With HSE06 hybrid DFT, we obtain for PaSeBr₂ [P2₁/m] a theoretical least direct gap of 2.50 eV.